Q: What does anisotropic Eliashberg theory in r2SCAN give for Sc$_{3}$O$_{2}$S$_{2}$ [C2/m, monoclinic]?
A: The T$_{c}$ (anisotropic Eliashberg, r2SCAN, any SOC correction included) is 4.2 K.

Task: estimate the a learned potential, at 300 K with vibrations, on a structure that the potential relaxed and DFT didn't result for Si$_{5}$As$_{2}$ [Cmcm, orthorhombic].
Answer: vibrationally corrected equilibrium volume at 300 K (machine learning interatomic potential) 21.39 A^3/atom

Task: estimate the DFT (PBEsol) result for Ga$_{4}$NiKAs$_{2}$ [R$\bar{3}$m, rhombohedral].
Answer: ΔH$_{f}$ -0.4 eV/atom

Q: What does Ziman's formula (on r2SCAN's electron-phonon coupling, with PBEsol's spin-orbit correction) give for AlIrCa [Pnma, orthorhombic] (spin-orbit: if heavy)?
A: The (1/ρ)(dρ/dT) of the phonon-limited resistivity at 300 K in r2SCAN with any SOC correction is 0.362 % per K.

Q: What does DFT (r2SCAN) give for a (100)-oriented Ca$_{2}$GeO$_{4}$ surface [Pnma, orthorhombic]?
A: The surface energy σ is 1.0 J m-2.

Q: What does DFT (r2SCAN) give for B-type Y$_{2}$O$_{3}$?
A: The magnetization M is 0.0 μ_B/atom.

Q: What does r2SCANh, of the electrons alone, at long wavelengths give for Ga$_{2}$LiPS$_{2}$ [Cmc2$_{1}$, orthorhombic]?
A: The Δn is 0.201 and the refractive index n is 2.353.

Task: estimate the hybrid DFT (HSE06) result for Sn$_{2}$As$_{3}$P [Pbam, orthorhombic].
Answer: calculated E$_{g}$ (direct) 1.07 eV and theoretical density 5.01 g/cm^3